Computed values

hexagonal InN in P6̄m2, starting model isostructural with WC by DFT-LDA => density of states within about 0.2 eV of the Fermi energy 0.162 states/eV per atom, mean Fermi speed 4.123 10⁵ m/s, ΔE relative to the WZ phase 556.1 meV atom⁻¹
cubic TiSiO₄ in F4̄3m, strained +3.6% in shear between [110] and [001] by rigid-ion Morse (force field) (remark: without LO-TO splitting) => highest phonon wavenumber at q = 0 (without LO–TO splitting) 1060 cm⁻¹
tetragonal LiCsTeO₄ in I4̄ by GGA-PBE => lowest ω_opt(Γ) (< 0 if imaginary) 61.52 cm⁻¹, mean high-frequency relative permittivity 2.603
monoclinic Sn₂GeC in Cm by MS2 => calculated band-gap energy 0.00 eV
monoclinic V₂TiHfO₈ in Pm by PET-OMat-S (machine-learned potential) (remark: without LO-TO splitting) => highest phonon wavenumber at q = 0 (without LO–TO splitting) 983 cm⁻¹
Sn4S7Se in P3m1, +4.5% uniaxial strain along [0001] by r2SCAN+D3(BJ) => hole effective mass (harmonic mean over directions) 0.527 m_e
monoclinic SnTiZr₂Te₈ in P2/m, under uniaxial strain of +3% in the [100] direction by PBE+D3(BJ) => volume 29.3 Å^3/atom
trigonal InAuNi in P3m1 by DFT-LDA => formation energy from the elements -0.09 eV atom⁻¹